{"formula": "thermal TiI4–SiHCl3–H2 ABC ALD cycle for TiSi2 on the Si/Ti-terminated (131) face of C54-TiSi2 (a < b < c)", "case": "doses: 10 Pa for 2 s then 100 Pa for 10 s then 100 Pa for 10 s, with 5 s purges", "xc": "a mean-field microkinetic model on rev-vdW-DF2 (worse than guessing on published processes)", "remark": "this model missed its lab check; some by-products' volatility is assumed; no growth of TiSi2; that may be false, as this functional puts deposition too far uphill; not yet steady", "net Si growth per cycle (100 °C) [atoms/nm²]": 0.00, "net Ti growth per cycle (100 °C) [atoms/nm²]": 0.00}
{"formula": "thermal ALD, film: Ti5Si3, starting surface: Ti5Si3(0001), mixed Si/Ti termination, pulse sequence: TiI4, Si3H8", "case": "doses: 10 Pa for 2 s then 100 Pa for 10 s, with 5 s purges", "xc": "a mean-field microkinetic model on RPBE//rev-vdW-DF2 (worse than guessing on published processes)", "remark": "this model missed its lab check; some by-products' volatility is assumed; etching; that may be false, as this functional puts deposition too far uphill; etching may be this functional's error", "net Si growth per cycle (400 °C) [atoms/nm²]": -2.4, "net Ti growth per cycle (400 °C) [atoms/nm²]": -4.0}
{"formula": "thermal ALD of ZrSi2 on Si-terminated ZrSi2(021) (axes c < a < b) from Zr(CH3O)(MeCp)2(CH3), then SiCl4, then H2", "case": "doses: 10 Pa for 2 s then 100 Pa for 10 s then 100 Pa for 10 s, with 5 s purges", "xc": "a mean-field microkinetic model on RPBE//rev-vdW-DF2 (worse than guessing on published processes)", "remark": "this model missed its lab check; the model has no sink for the precursor's carbon, so any that stays limits growth; some by-products' volatility is assumed; no growth of ZrSi2; that may be false, as this functional puts deposition too far uphill", "net Si growth per cycle (100 °C) [atoms/nm²]": 0.00, "net Zr growth per cycle (100 °C) [atoms/nm²]": 0.00, "net Si growth per cycle (200 °C) [atoms/nm²]": 0.00, "net Zr growth per cycle (200 °C) [atoms/nm²]": 0.00}